Computed values

| Crystal | Symmetry | System | Theory | Distance from the Ti atom to its nearest neighbour, Te (charge +2) [Å] | Displacement of the Ti atom from the lattice site (charge +2) [Å] | Distance from the Ti atom to its nearest neighbour, Te (charge +1) [Å] | Displacement of the Ti atom from the lattice site (charge +1) [Å] |
|---|---|---|---|---|---|---|---|
| cubic ordered Mg0.75Cd0.25Te | P-43m, no. 215 | titanium-on-cadmium substitution, ordered alloy | HSE06 hybrid DFT | 2.62 | 0.01 | 2.72 | 0.01 |